Computed values

Task: estimate the DFT-PBEsol result for ordered BeS0.2Se0.8 (R3m).
Answer: orientationally averaged effective hole mass (harmonic average) 0.390 m₀, G_Hill 55.96 GPa, VRH Young's modulus 136.9 GPa, elastic tensor component C11 165.6 GPa and elastic tensor component C12 45.75 GPa

Task: estimate the DFT-r2SCAN result for SrCdOSe (P63mc).
Answer: orientationally averaged effective hole mass (harmonic average) 0.444 m₀

Task: estimate the DFT (LDA) result for Ag2ZnGeS4 (I-42m).
Answer: orientationally averaged effective hole mass (harmonic average) 0.226 m₀

Task: estimate the DFT-PBEsol result for CsKCu2Cd2S4 (Cmm2) (remark: doubtful).
Answer: orientationally averaged effective hole mass (harmonic average) 1.285 m₀

Task: estimate the DFT (LDA) result for MgGeTe2 (R-3m) (remark: doubtful: the gap is so narrow that the bands may be inverted).
Answer: orientationally averaged effective hole mass (harmonic average) 0.716 m₀

Task: estimate the DFT-PBEsol result for the cadmium silver titanium sulfide CdAg2TiS4 (I-4).
Answer: orientationally averaged effective hole mass (harmonic average) 0.865 m₀, G_Hill 11.82 GPa, VRH Young's modulus 33.48 GPa, elastic tensor component C11 79.55 GPa and elastic tensor component C12 61.05 GPa

Q: What does DFT-PBEsol give for LaSH (P63/mmc)?
A: The orientationally averaged effective hole mass (harmonic average) is 1.041 m₀, the G_Hill is 57.29 GPa, the VRH Young's modulus is 140.9 GPa, the elastic tensor component C11 is 175.5 GPa and the elastic tensor component C12 is 50.95 GPa.

Task: estimate the WC result for SnHg2TeSSe (P21).
Answer: orientationally averaged effective hole mass (harmonic average) 0.563 m₀

Task: estimate the r2SCAN+rVV10 result for Pb4CdSTe4 (R3m).
Answer: orientationally averaged effective hole mass (harmonic average) 0.227 m₀

Task: estimate the TASK result for the gold aluminum sulfide AuAlS2 (C2).
Answer: orientationally averaged effective hole mass (harmonic average) 0.430 m₀

Task: estimate the TASK result for AgBS2 (I-42d) (remark: doubtful).
Answer: orientationally averaged effective hole mass (harmonic average) 0.842 m₀

Q: What does DFT-PBEsol give for ordered Ga0.2Al0.8N (I4/m) (remark: doubtful)?
A: The orientationally averaged effective hole mass (harmonic average) is 0.586 m₀.

Q: What does DFT-PBEsol give for MgZn4SeTe4 (Imm2)?
A: The orientationally averaged effective hole mass (harmonic average) is 0.239 m₀, the G_Hill is 20.51 GPa, the VRH Young's modulus is 54.02 GPa, the VRH Poisson's ratio is 0.317 and the aggregate compressional wave velocity VP is 3.822 km s⁻¹.

Task: estimate the MS0 result for YLuTa2O8 (C2).
Answer: orientationally averaged effective hole mass (harmonic average) 1.779 m₀ and alloy formation enthalpy from the C2/c parent compounds YTaO4 and LuTaO4 1.299 meV atom⁻¹

Q: What does r2SCAN+D3(BJ) give for Ca2Mg2AsS2Cl (Imm2)?
A: The orientationally averaged effective hole mass (harmonic average) is 0.579 m₀.

Task: estimate the HLE17 result for the potassium lithium zirconium telluride K2Li2ZrTe4 (C222).
Answer: orientationally averaged effective hole mass (harmonic average) 0.869 m₀

Task: estimate the DFT-r2SCAN result for the rubidium rhodium sulfide RbRhS2 (P-3m1).
Answer: orientationally averaged effective hole mass (harmonic average) 1.297 m₀

Task: estimate the SOGGA result for the sodium calcium bismuth oxide NaCa2BiO (P4/mmm).
Answer: orientationally averaged effective hole mass (harmonic average) 0.145 m₀, G_Hill 42.95 GPa, VRH Young's modulus 101.7 GPa, elastic tensor component C11 109.2 GPa and elastic tensor component C12 35.45 GPa

Q: What does rMGGAC give for CdZn3SeTe2S (Pm)?
A: The orientationally averaged effective hole mass (harmonic average) is 0.336 m₀.

Q: What does rVV10 give for the hafnium platinum sulfide HfPt3S8 (P-3m1)?
A: The orientationally averaged effective hole mass (harmonic average) is 1.493 m₀, the G_Hill is 31.93 GPa, the VRH Young's modulus is 78.86 GPa, the elastic tensor component C11 is 172.7 GPa and the elastic tensor component C12 is 47.70 GPa.

Q: What does vdW-DF3-opt1 give for AlInGa4P4Sb2 (C2)?
A: The orientationally averaged effective hole mass (harmonic average) is 0.121 m₀ and the alloy formation enthalpy from the Imm2 parent compounds InGa2P2Sb and AlGa2P2Sb is -0.311 meV atom⁻¹.

Q: What does DFT-r2SCAN give for SrSc2O4 (Ama2) (remark: doubtful)?
A: The orientationally averaged effective hole mass (harmonic average) is 4.797 m₀.

Task: estimate the DFT-r2SCAN result for GaAl4As3Sb2 (R3m).
Answer: orientationally averaged effective hole mass (harmonic average) 0.198 m₀

Task: estimate the LAK result for the cesium indium niobium telluride CsIn2NbTe4 (I-42m).
Answer: orientationally averaged effective hole mass (harmonic average) 0.445 m₀